Simulation summary

| Compound | Symmetry | Case | Functional | Remark | Result |
|---|---|---|---|---|---|
| α-cristobalite SiO2(101) with 4.9 single silanols per nm² | - | band of the C-C stretch of CH3 bonded to C (mixed with the rock of CH3 bonded to C; the lower in wavenumber of 2 such; 3 modes per cell) at the reacting site after the step O-H* + Hf(OEt)4 → O-Hf(OEt)3* + EtOH, 1.6 nm² cell | rev-vdW-DF2 | such values missed their lab check in r2SCAN+rVV10; the product may have lower forms | harmonic wavenumber (intensity-weighted mean) 900 cm-1 |
| amorphous In-Ga-Zn oxide (In:Ga:Zn = 2:3:1) | - | O atom (bonded to 3 Ga; 3.91 Å from the defect) at an O vacancy holding one H (charge -1; as H on metal; the missing O was bonded to 1 In, 2 Ga and 1 Zn; nearest metals In at 1.6 Å, Ga at 2.0 Å, Ga at 2.1 Å, Zn at 2.7 Å and Ga at 3.5 Å) | LAK on r2SCAN geometries | such values missed their lab check; a learned potential made the glass; it may ionize in a larger cell; metals trap two of the electrons, and in HSE06 such forms are almost never as stable as charge +1 | quadrupole coupling C_Q of ¹⁷O 5.03 MHz |
| a shorted capacitor of wurtzite Al0.86Sc0.14N (0001) between Ta-ended TaN(111) electrodes | - | 8 cation planes thick, ordered alloy with zigzag chains of the rarer cation, rock-salt TaN strained to fit the film, abrupt single-domain model | PBEsol on r2SCAN+rVV10 geometries | the same calculation in r2SCAN+rVV10 missed its lab check; an electrode reconstructed; includes any change in the interface's bonding | change in the electron barrier on polarization switching (pointing away from the electrode minus toward it) -0.17 eV |
| H-terminated Ge(110) (one H per surface Ge atom) | - | etch step (*Ge)(*GeH)GeF2 + HF(g) + HF(g) → (*Ge)GeF3 + *GeH2 + HF(g) (HF breaking the Ge-Ge chain bond, with a second HF as the proton's relay; once the site has reacted with 1 HF), simulation box with 1.36 nm² in-plane area | r2SCAN+rVV10 | - | lower bound on the transition state's imaginary frequency 1048 cm-1 |
| amorphous In-Ga-Zn-O (In:Ga:Zn = 1:3:6) | - | Ga atom (bonded to 4 O at 1.83 to 1.93 Å), quenched structure 7, no defects | r2SCAN | such values missed their lab check; a learned potential made the glass | quadrupole coupling C_Q of ⁷¹Ga 17.0 MHz; field-gradient asymmetry η 0.37 |
| trimolybdenum silicide | #223 | structure type Cr$_3$Si, shear plane (001), shear direction [010], other σ$_{ij}$ = 0 | r2SCAN | - | volume change (at 21% shear strain) 1.8 %; volume change (at 24.5% shear strain) 2.4 %; volume change (at 28% shear strain) 3.2 % |
| reaction Ni(acac)2* → Ni(acac)* + acac* on Al/Ni-terminated NiAl(110) precovered with 1.2 acac per nm² | - | 1.64 nm² cell, acac: acetylacetonate | RPBE//rev-vdW-DF2 | the barrier may be far too high, as the path may not begin at the reactant's lowest pose; the path may rise further; only an estimate, as no saddle converged; the top lies below the separated reactants or products | energy of the transition state relative to the gas-phase reactant 0.84 eV |
| Rh(100) with adsorbed CO | - | - | rev-vdW-DF2 | - | zero-point energy change on adsorption 0.06 eV; net Bader charge on the adsorbate -0.25 e; work function change on adsorption (one adsorbate per 1.16 nm²) 0.26 eV; highest harmonic wavenumber of the adsorbate 1829 cm-1 |
| yttrium aluminum nitride (YAl$_3$N$_4$) | #8 | Pb$_{\mathrm{Al}}$ center, ordered compound, not a random alloy, Wyckoff site 2a, 4 × N at d$_{avg}$ = 1.96 Å | DD-RSH-CAM | a charge may not be stable; this method missed its lab check | lowest stable charge -3 e |
| amorphous In-Ga-Zn-O (In:Ga:Zn = 5:1:3) | - | O atom (bonded to 1 In and 3 Zn; 3.88 Å from the defect) at interstitial H (charge -1; as a hydroxyl; nearest metals In at 2.3 Å, Zn at 2.5 Å, In at 2.5 Å, In at 2.7 Å and Zn at 3.0 Å) | r2SCAN | not checked against measurements; a learned potential made the glass; metals trap two of the electrons, and in HSE06 such forms are almost never as stable as charge +1; includes a lasting rearrangement of the glass; without the cell's charged background, about 0.2 eV higher per unit of positive charge; with the core hole its sign may differ | initial-state O 1s binding-energy shift (relative to its element's mean in the defect-free film) -0.30 eV; initial-state O 1s binding-energy shift (relative to the same atom without the defect) -0.15 eV |
| hydrogen interstitial defect in a-In-Al-O, In/Al = 2/1 | - | +1 charge, hydroxyl H on an O linked to In at 2.24, 2.26, 2.30 Å, next O at 1.8 Å from H | r2SCAN | a learned potential made the glass; this method's wavenumbers just missed their lab check | harmonic O-H stretch wavenumber 3145 cm-1; O-H bond length 0.996 Å; Bader charge of H 0.61 e |
| F interstitial near the amorphous Al$_2$O$_3$/amorphous InGaZn$_4$O$_7$ interface | - | in InGaZn$_4$O$_7$ (amorphous), d = 7.0 Å from interface 1, bonded neighbours 1 In + 1 Zn and 1 In + 1 Zn in charge states +1 and -1, respectively | TASK | one site in one model; shallow levels aren't counted; a charge that is stable in HSE06 wasn't tried in r2SCAN | stable charge with the Fermi level at the VBM of amorphous InGaZn4O7 1 e; stable charge with the Fermi level at the CBM of amorphous InGaZn4O7 -1 e |
| H-terminated Si(110) except at the reaction site | - | reaction SiH3CH3(g) → SiH3* + CH3* (dissociative adsorption) at two top atoms that face each other across a trough (bare Si and bare Si), slab model with a 1.25 nm² lateral cell | r2SCAN+rVV10 | - | Si-Si distance at the transition state (a bond that the reaction forms) 3.01 Å; C-Si distance at the transition state (a bond that the reaction forms) 2.14 Å; Si-C distance at the transition state (a bond that the reaction breaks) 2.07 Å; lower bound on the transition state's imaginary frequency 311 cm-1 |
| monoclinic hafnium oxide | #14 | La$_{\mathrm{Hf}}$-C$_{\mathrm{O}}$ pair, O site surrounded by 4 Hf atoms averaging 2.20 Å away, m$_{tot}$(q = 0) = 1 μB, m$_{tot}$(q = -1) = 0 μB | r2SCAN | the host also self-traps holes; such energies were too low in their lab check | vertical emission energy if radiative (hole capture at charge -1) 1.42 eV; vertical photoionization energy (hole release from charge 0) 3.55 eV |
| a shorted capacitor of polar (Pca21) Hf0.5Zr0.5O2 (001) between Mo(110) electrodes | - | 8 cation planes thick, ordered alloy, bcc Mo strained to fit the film, single domain, polarization counted from cubic fluorite, with Sn in place of all the outermost cations at its top interface, at the top electrode | PBEsol on r2SCAN+rVV10 geometries | the same calculation in r2SCAN+rVV10 missed its lab check; an interface reacted; includes any change in the interface's bonding | change in the electron barrier on polarization switching (pointing away from the electrode minus toward it) 0.58 eV |
| reaction of Ni(tmeda)Cl$_2$ with NH$_2$ in the gas phase to form Ni(CH$_3$N(CH$_3$)CH$_2$CHN(CH$_3$)CH$_3$)Cl$_2$ + NH$_3$ | - | tmeda: tetramethylethylenediamine | transition-state theory with Eckart tunneling on r2SCAN-D4//ωB97X-D3(BJ) | not checked against measurements; spin-contaminated | log10 of the rate constant in cm³ molecule⁻¹ s⁻¹ (100 °C, high-pressure limit) -19.6; log10 of the rate constant in cm³ molecule⁻¹ s⁻¹ (200 °C, high-pressure limit) -18.5; log10 of the rate constant in cm³ molecule⁻¹ s⁻¹ (300 °C, high-pressure limit) -17.7; log10 of the rate constant in cm³ molecule⁻¹ s⁻¹ (400 °C, high-pressure limit) -17.1 |